DFT results

| Formula | Case | Theory | Remark | C_Q(¹⁷O) [MHz] | Quadrupole asymmetry parameter η |
|---|---|---|---|---|---|
| amorphous InGaZnO4 (cooled at 3 K/ps) | O atom (bonded to 2 In and 2 Ga at 1.91 to 2.42 Å), defect-free, quenched sample 3 | r²SCAN | such values missed their lab check; a learned potential made the glass | -4.02 | 0.56 |